Calculated properties

Calculations on indium(III) nitride (InN) in F-43m with PET-MAD-S 1.6 (machine-learned potential) yield an E_f of -0.1 eV/atom. In experiments on InN (P63mc), the formation enthalpy is -4.8 kcal/mol (298 K).

With PBE+D3(BJ), we obtain for NbW2VS8 in Pmm2 an E_f of -1.0 eV/atom.

Calculations on W12Pt2AgAl in P2/m with MACE-MPA-0 (machine-learned potential) yield an E_f of 0.1 eV/atom.

With r2SCAN, we obtain for IrSTe in Cm (remark: doubtful: it includes the strain energy of another functional's geometry) an E_f of -0.3 eV/atom.

Calculations on Ti2SnPb3O9 in Pmm2 with PBEsol yield an E_f of -2.1 eV/atom.

Calculations on MgGeO2 in P4mm with rev-vdW-DF2 yield an E_f of -1.8 eV/atom.

Calculations on cubic GeTe in Fm-3m with rev-vdW-DF2 yield an E_f of -0.1 eV/atom. Experiment gives GeTe (R3m) a formation enthalpy of -7.8 kcal/mol (298 K).

Calculations on TiHfN2 in P4/mmm with PBEsol yield an E_f of -1.9 eV/atom.

With PBEsol, we obtain for Sn2Si3 in C2/m an E_f of 0.1 eV/atom.

Calculations on β-quartz germania with r2SCAN+D3(BJ) (remark: doubtful: it includes the strain energy of another functional's geometry) yield an E_f of -1.6 eV/atom. In experiments on GeO2 (phase not stated), the formation enthalpy is -554.8 kJ/mol (298 K).

Calculations on Cu2CdSr2Bi2O8 in I4/mmm with LDA yield an E_f of -1.8 eV/atom.

With PBEsol, we obtain for CuIr2 in I4/mmm (remark: doubtful: it includes the strain energy of another functional's geometry) an E_f of 0.1 eV/atom.

Calculations on SiPN3 in Amm2 with PET-OMat-S (machine-learned potential) yield an E_f of -0.7 eV/atom.

With PBEsol, we obtain for In2CuAgSe4 in I-4 an E_f of -0.4 eV/atom.

With PET-OMAD-S (machine-learned potential), we obtain for VHfN2 in P-6m2 an E_f of -1.5 eV/atom.

Calculations on B4Al2N5P in P3m1 with r2SCAN yield an E_f of -0.8 eV/atom.

With PBE+U, we obtain for CoCu5O4 in Aea2 an E_f of -0.7 eV/atom.

Calculations on Tl2SbBi in P4/mmm with LDA yield an E_f of 0.0 eV/atom.

Calculations on zinc-blende SiGe with r2SCAN yield an E_f of 0.0 eV/atom.

Calculations on Al3GaO6 in R-3 (R-3-type order, 12% pairs of dissimilar atoms) with PBE yield an E_f of -2.7 eV/atom.

With vdW-DF, we obtain for GaInPAs in R3m an E_f of -0.3 eV/atom.

With AM05, we obtain for Li2Ge5 in P4/mbm an E_f of -0.1 eV/atom.

Calculations on NbZr3C4 in R-3m with PBE yield an E_f of -0.9 eV/atom.

With PBE, we obtain for TiAlSnLaO6 in F-43m an E_f of -2.8 eV/atom.